CaZn3In4N4 (space group I4mm) by DFT (PBEsol) => ΔHf 0.2 eV/atom
rhombohedral Cl₆CsRe (space group R-3) by DFT (r2SCAN) => ΔHf -1.3 eV/atom
Hf2Zr2VSe10 (space group C2/m) by PET-OMat-S (machine-learned potential) (remark: doubtful: it includes the strain energy of another functional's geometry) => ΔHf -1.2 eV/atom
TiNi2CuAl2 (space group Amm2) by DFT-LDA (remark: doubtful: it includes the strain energy of another functional's geometry) => ΔHf -0.4 eV/atom